First-principles data

Calculations on Ag2GaBTeSe3 (P1) with vdW-DF3-opt2 (remark: doubtful: it includes the strain energy of another functional's geometry) yield a formation energy of -0.2 eV/atom.

Calculations on HfZr3Sn2N2 (P3m1) with PBEsol yield a density of states within about 0.2 eV of the Fermi level of 0.413 states/eV per atom, a shear modulus (Hill average) of 78.77 GPa, a Young's modulus (Hill average) of 201.9 GPa, an elastic constant C11 of 237.2 GPa, an elastic constant C12 of 101.1 GPa and an elastic constant C13 of 111.7 GPa.

With r2SCAN, we obtain for Zr2AuGa (Cmmm) a density of states within about 0.2 eV of the Fermi level of 0.729 states/eV per atom, a mean Fermi velocity of 4.577 10⁵ m/s, a Drude plasma energy (mean over directions) of 5.138 eV and a resistivity times mean free path, ρλ (mean over directions) of 10.71 10⁻¹⁶ Ω m².

Calculations on Ba2BiSbO6 (C2/m) (+3% uniaxial strain along [100]) with TASK yield a calculated band gap of 2.6 eV.

Calculations on BeCdGeS3O (P1) with PBEsol yield a calculated band gap of 1.8 eV.

With r2SCAN, we obtain for Ga4NP2As (Cm) (+1.2% biaxial strain in the (001) plane) (remark: without LO-TO splitting) a highest zone-center phonon of 557 cm-1.

Calculations on SiGe2 (Pnnm) with r2SCAN yield a density of 5.297 g/cm³, a mean distance to the nearest neighbour of 2.499 Å, a lattice constant a of 5.734 Å, a lattice constant b of 6.411 Å, a lattice constant c of 2.957 Å and a mean distance from the Si site to its 6 nearest neighbours of 2.574 Å.

With PBEsol+SOC, we obtain for V2Co3 (I4/mmm) a magnetic moment of 0.4 μB/atom.

Calculations on Cs2GeCl5Br (I4mm) with r2SCAN (remark: without LO-TO splitting) yield a highest zone-center phonon of 297 cm-1.

Calculations on CdHgZn2S4 (Cm) (+0.75% uniaxial strain along [010]) with r2SCAN yield a lowest optical phonon at the zone centre (negative if imaginary) of 27.03 cm⁻¹, a mean electronic relative permittivity of 6.099 and a long-wavelength refractive index (mean over directions) of 2.470.

Calculations on K6O2Te (P-31m) (on the lattice of K6O2Se) with PBEsol yield a calculated band gap of 1.0 eV.

Calculations on ordered PtCd0.5Zn0.5 (P4/mmm) with PBEsol yield a resistivity from phonons at 300 K (in the basal plane) of 3.756 μΩ cm, a resistivity from phonons at 300 K (along c) of 2.564 μΩ cm, an electron-phonon coupling constant λ of 0.137 and an electrons' mean free path at 300 K of 36.96 nm.